{"formula": "aqueous half-reaction [MoOCl2(OH)(H2O)2] + H⁺ + e⁻ ⇌ [MoOCl2(H2O)3]", "xc": "PBE0-D3(BJ)/SMD//B3LYP-D4 with 12 explicit outer waters", "remark": "the method's mean absolute error on like measurements is 0.19 V", "E° vs SHE [V]": -0.07}
{"formula": "the aqueous half-reaction [Cu(C7H5O2)(H2O)5]⁺ + e⁻ ⇌ [Cu(C7H5O2)(H2O)2] + 3 H2O", "case": "ligand, in any protonation state: benzoate", "xc": "PBE0-D3(BJ)/SMD//B3LYP-D4 with no outer waters and a literature proton hydration energy", "remark": "the same calculation in ωB97M-V/SMD missed its lab check; the method's mean absolute error on like measurements is 0.38 V", "E° vs SHE [V]": 0.39}
{"formula": "aqueous half-reaction [Te(OH)6] + 2 H⁺ + 2 e⁻ ⇌ [TeO(OH)2(H2O)2] + H2O", "xc": "PBE0-D3(BJ)/SMD//B3LYP-D4 with 12 explicit outer waters", "remark": "the method's mean absolute error on like measurements is 0.19 V", "E° vs SHE [V]": 0.98}
{"formula": "aqueous half-reaction [SnCl2(OH)4]²⁻ + 2 H⁺ + 2 e⁻ ⇌ [SnCl2(OH)2]²⁻ + 2 H2O", "xc": "DLPNO-CCSD(T)/CBS//B3LYP-D4 plus ωB97M-V/SMD solvation with no outer waters", "remark": "the same calculation in ωB97M-V/SMD missed its lab check; the method's mean absolute error on like measurements is 0.29 V", "E° vs SHE [V]": 0.12}
{"formula": "aqueous half-reaction [MoO2Cl2(OH)(H2O)]⁻ + e⁻ ⇌ [MoO2Cl2(OH)]²⁻ + H2O", "xc": "PBE0-D3(BJ)/SMD//B3LYP-D4 with 12 explicit outer waters", "remark": "the method's mean absolute error on like measurements is 0.19 V", "E° vs SHE [V]": 0.01}
{"formula": "aqueous half-reaction [AsO2(OH)2]⁻ + 2 H⁺ + 2 e⁻ ⇌ [AsO(OH)2]⁻ + H2O", "xc": "PBE0-D3(BJ)/SMD//B3LYP-D4 with no outer waters", "remark": "the same calculation in ωB97M-V/SMD missed its lab check; the method's mean absolute error on like measurements is 0.38 V", "E° vs SHE [V]": 0.33}
{"formula": "the aqueous half-reaction [Co(H2O2)(O2)(H2O)4]⁺ + e⁻ ⇌ [Co(HO2)2(H2O)3] + H2O", "case": "ligand, in any protonation state: peroxide", "xc": "ωB97M-V/SMD//B3LYP-D4 with 12 explicit outer waters", "remark": "the method's mean absolute error on like measurements is 0.19 V; a ligand is largely a radical, so the oxidation state is only formal", "E° vs SHE [V]": 0.52}
{"formula": "aqueous half-reaction [Ir(OH)4(H2O)2] + H⁺ + e⁻ ⇌ [Ir(OH)3(H2O)3]", "xc": "ωB97M-V/SMD//B3LYP-D4 with 12 explicit outer waters", "remark": "the method's mean absolute error on like measurements is 0.19 V", "E° vs SHE [V]": 1.04}
{"formula": "aqueous half-reaction [RuF(OH)4(H2O)]⁻ + e⁻ ⇌ [RuF(OH)4(H2O)]²⁻", "xc": "r2SCAN-D4/SMD//B3LYP-D4 with 12 explicit outer waters", "remark": "the method's mean absolute error on like measurements is 0.30 V; a structure keeps a stray imaginary mode", "E° vs SHE [V]": -0.52}
{"formula": "aqueous half-reaction [Pd(OH)3(H2O)3]⁺ + 2 H⁺ + 2 e⁻ ⇌ [Pd(OH)(H2O)3]⁺ + 2 H2O", "xc": "ωB97M-V/SMD//B3LYP-D4 with 12 explicit outer waters plus a DLPNO-CCSD(T) correction found without them", "remark": "the method's mean absolute error on like measurements is 0.09 V", "E° vs SHE [V]": 1.52}
{"formula": "aqueous half-reaction [RuF4(H2O)2]⁻ + e⁻ ⇌ [RuF4(H2O)2]²⁻", "xc": "r2SCAN-D4/SMD//B3LYP-D4 with 12 explicit outer waters", "remark": "the method's mean absolute error on like measurements is 0.30 V", "E° vs SHE [V]": -1.03}
{"formula": "aqueous half-reaction [IrCl5(H2O)]⁻ + e⁻ ⇌ [IrCl5(H2O)]²⁻", "xc": "ωB97M-V/SMD//B3LYP-D4 with no outer waters and a literature proton hydration energy", "remark": "this method missed its lab check; the method's mean absolute error on like measurements is 0.49 V", "E° vs SHE [V]": 1.29}